Computed values

| compound | space group | functional | average distance from K to its 8 nearest neighbors [Å] |
|---|---|---|---|
| CsKPdCl4 | Imma | DFT (PBEsol) | 3.299 |